DFT results

r2SCAN molecular dynamics predicts that the recoil ejection of HfF4 from the surface of amorphous HfO2 with 6.7 OH per 100 Å², then with 6.7 OH per 100 Å² replaced by F (outward kick normal to the surface on all of HfF4 including shared ligands, 2 Hf-O and 3 F-Hf bonds to the surface, Hf 1.90 Å below the highest atom, A = 1.19 nm², T = 0 K) (remark: not checked against measurements; a learned potential made the glass) has an outward kinetic energy left to the HfF4 once it has escaped (estimated after a recoil of 18.44 eV) of 7.03 eV.